Calculated properties

r2SCAN run on Zn2Mo3O8 in P6_3mc, Au atom occupying a Mo lattice site, 1 in 6 (remark: doubtful: this method may have relaxed the cell to another structure than the given one) finished: a-axis lattice constant = 5.956 angstrom, length of lattice vector c = 9.937 angstrom, mean dopant-site bond length (CN = 6) = 2.219 angstrom
rev-vdW-DF2 run on chalcopyrite CdSiP2, Te atom occupying a P lattice site, 1 in 16 (remark: doubtful: it includes the strain energy of another functional's geometry) finished: substitution energy = 1.50 eV
PBEsol run on Mg4Pd5Bi in P4/mmm, (101) surface, 9.5 Å film finished: γ_surf = 1.41 J/m2
HSE06 run on NaBa4B3N6 in Im-3m, neutral antisite Na on the Ba sublattice, 28-atom cell finished: calculated maximum bandgap in the neighbourhood of the Fermi energy = 3.130 eV, calculated highest occupied to lowest unoccupied eigenvalue gap = 0.000 eV
HISS run on La3AuZn2 (110) surface in P4/mmm, 10.5 Å film finished: calculated band gap = 0.00 eV
r2SCAN run on RhPt2Cu8 in C2/m finished: heat of formation = -0.07 eV per atom
r2SCAN run on TiMoAl2 (010) surface in Imm2, 6.3 Å film (remark: doubtful: the average over energy may be far from the value at the Fermi level itself, and can even change the other way) finished: density of states within about 0.2 eV of the Fermi energy = 0.713 states/eV per atom
PBEsol run on Ag2CuIn4 in C2/m finished: heat of formation = -0.02 eV per atom